Calculated properties

Crystal  Space group  System  Functional  Result
FeB-type LaCu  -  -  r2SCAN  magnetization M 0.00 μB/atom
Gd7Lu2O3N7  R3m  -  r2SCAN  average volume per atom 14.8 A^3/atom
CsTaF6  R-3  -  r2SCAN  magnetization M 0.00 μB/atom
Ba2TaO3(BO3)  Cmcm  -  r2SCAN  computed minimum direct energy gap 4.26 eV
K2Mn2CrS4  #72  -  r2SCAN+rVV10  average volume per atom 22.4 A^3/atom
potassium dioxodithiomolybdate  #12  -  PBE  magnetization M 0.00 μB/atom
Cs4BaEuTe4  #23  -  PBE  mass density 3.89 g/cm³; energy above the convex hull of competing phases 83 meV/atom; E_coh per atom 2.88 eV atom⁻¹
YMgTl  #216  -  HSE06 with spin-orbit coupling  computed Eg 0.38 eV
potassium hexachloroniobate(V)  #149  -  r2SCAN+rVV10  mass density 2.17 g/cm³; E_coh per atom 3.68 eV atom⁻¹
LaNiSb2  #129  -  r2SCAN+rVV10  mass density 7.54 g/cm³; energy above the convex hull of competing phases 36 meV/atom; E_coh per atom 4.54 eV atom⁻¹; total density of states (TDOS) at EF 0.65 per eV per atom
BaMn2P2  #164  -  r2SCAN  heat of formation -0.94 eV atom⁻¹
PbGd2Se4  I-42d  -  r2SCAN  average volume per atom 25.4 A^3/atom
HSi2O3Br  P1  compare: mixture  BEEF-vdW against the same mixture  ΔE vs. competing-phase mixture (BEEF-vdW) 25 meV/atom
ordered ZrI0.5Br1.5  #146  -  r2SCAN+rVV10  mass density 5.14 g/cm³; energy above the convex hull of competing phases 79 meV/atom; E_coh per atom 4.30 eV atom⁻¹
Cs2ZnFeO4  #82  -  r2SCAN+rVV10  magnetization M 0.00 μB/atom
Ca2CuZn2P3  #194  -  r2SCAN  mass density 4.07 g/cm³; energy above the convex hull of competing phases -1 meV/atom; E_coh per atom 3.55 eV atom⁻¹
BiMnTaO6  #149  -  r2SCAN  magnetization M 0.00 μB/atom
KLiV2O6  #15  -  r2SCAN  magnetization M 0.00 μB/atom
cubic Laves phase ZrV2  -  -  PBE  magnetization M 0.00 μB/atom
NaLi2Cd3P3  #119  -  r2SCAN  mass density 4.36 g/cm³; E_coh per atom 2.47 eV atom⁻¹
SCl4F2  #82  -  r2SCAN+D4  heat of formation -0.62 eV atom⁻¹
As4O9  #166  -  r2SCANh  heat of formation -1.11 eV atom⁻¹
NaGdSe2  #166  -  r2SCAN  mass density 5.37 g/cm³; energy above the convex hull of competing phases -143 meV/atom; E_coh per atom 4.50 eV atom⁻¹
Li3Mg2Si  P63/mmc  -  PBE  heat of formation -0.13 eV atom⁻¹